First-principles data

- La2O2Te (P-3m1): hybrid DFT (HSE06) lowest zone-center optical phonon frequency (negative if imaginary) 100.5 cm⁻¹
- iodine bromide (IBr) (Cmcm): r2SCAN+D3(BJ) mean atomic volume 38 Å^3/atom